Computed values

crystal	space group	theory	result	measured
tetragonal Bi4Ti3O12	-	r2SCAN	ρ 8.18 g/cm^3; decomposition energy (negative if stable) 58 meV atom⁻¹; cohesive energy per atom 5.25 eV/atom	density = 7.96 g/cm³ (tetragonal)
Li11B12C12	P-31m	r2SCAN	ρ 2.13 g/cm^3; decomposition energy (negative if stable) 29 meV atom⁻¹; cohesive energy per atom 5.62 eV/atom; electronic density of states at the Fermi level N(EF) 0.17 per eV per atom	-
anatase TiO2	I41/amd	r2SCAN+rVV10	ρ 3.91 g/cm^3; decomposition energy (negative if stable) 7 meV atom⁻¹; cohesive energy per atom 6.91 eV/atom	density = 3.84 g/cm³ (anatase, specific gravity), cohesive energy = 6.5625 eV per atom (anatase, 0 K)
CsAg4I5	P213	r2SCAN+rVV10	ρ 5.46 g/cm^3; decomposition energy (negative if stable) 6 meV atom⁻¹; cohesive energy per atom 2.65 eV/atom	-
AlIr2O6	P42/mnm	r2SCAN	ρ 9.33 g/cm^3; decomposition energy (negative if stable) -9 meV atom⁻¹; cohesive energy per atom 5.45 eV/atom; electronic density of states at the Fermi level N(EF) 0.35 per eV per atom	-
SnSe2	Pnma	r2SCAN+rVV10	ρ 5.84 g/cm^3; decomposition energy (negative if stable) 27 meV atom⁻¹; cohesive energy per atom 3.37 eV/atom	SnSe2 (P-3m1): cohesive energy = 3.03 eV per atom (heats of formation); SnSe2 (trigonal, P-3m1): density = 6.01 g/cm³
La2Th3CN4	R-3m	r2SCAN	ρ 9.48 g/cm^3; decomposition energy (negative if stable) 3 meV atom⁻¹; cohesive energy per atom 6.68 eV/atom; electronic density of states at the Fermi level N(EF) 0.27 per eV per atom	-
Si	Pnna	r2SCAN	ρ 2.26 g/cm^3; cohesive energy per atom 4.57 eV/atom	Si (Fd-3m): cohesive energy = 4.63 eV per atom (experimental); Si (phase not stated): density = 2.33 g/cm³ (77 K)
(NH4)4Rb4NaCd6InF24	P-1	r2SCAN+rVV10	ρ 4.21 g/cm^3; decomposition energy (negative if stable) 11 meV atom⁻¹; cohesive energy per atom 3.64 eV/atom	-
L12 Pt3Ge	-	r2SCAN	ρ 17.95 g/cm^3; decomposition energy (negative if stable) 110 meV atom⁻¹; cohesive energy per atom 5.44 eV/atom; electronic density of states at the Fermi level N(EF) 0.35 per eV per atom	-
CoSbO4	I41md	r2SCAN+U	ρ 6.27 g/cm^3	-
NaNiV3O9	Ama2	PBEsol	ρ 2.95 g/cm^3	-
Y2Ge3Te6	C2/m	r2SCAN+rVV10	ρ 5.81 g/cm^3; cohesive energy per atom 3.99 eV/atom	-
PbPtTeO6	P-31c	r2SCAN	ρ 8.02 g/cm^3; decomposition energy (negative if stable) -38 meV atom⁻¹; cohesive energy per atom 4.13 eV/atom	-
PbMg4Zn14Sn3Te2O32	C2	r2SCAN	ρ 6.09 g/cm^3; decomposition energy (negative if stable) 17 meV atom⁻¹; cohesive energy per atom 4.19 eV/atom	-
tetragonal BaTiO3	-	r2SCAN	ρ 5.97 g/cm^3; decomposition energy (negative if stable) -39 meV atom⁻¹; cohesive energy per atom 6.46 eV/atom	density = 6.02 g/cm³ (tetragonal, calculated from crystal structure)